Within r2SCAN, Sr2Ca2La4In7Sn (Cm) (middle pair) is found to have a shortest distance between the two Sn atoms of 5.491 Å. Ti17Sn (Pmmm, no. 47) (middle dopant pair) was studied in r2SCAN, where its shortest distance between the two Sn atoms equals 4.581 Å. Within r2SCAN, Sr4Pd6Cu2SnSb7 (Cm, no. 8) (middle dopant pair) is found to have a shortest distance between the two Sn atoms of 4.710 Å. Within PBEsol, Ag5SnP2Se8 (P1, no. 1) (dopants on nearby sites) is found to have a shortest distance between the two Sn atoms of 3.274 Å. W9Sn2Pt16 (C2/m) (middle pair) was studied in r2SCAN, where its shortest distance between the two Sn atoms equals 4.024 Å.